compound & space group & case & functional & remark & density of states within about 0.4 eV of the Fermi energy [states/eV per atom] \\
\hline
delta-AuSn & P6$_3$/mmc, no. 194 & Al$_{\mathrm{Sn}}$, substitution level 1/16 & PBEsol & doubtful & 0.307 \\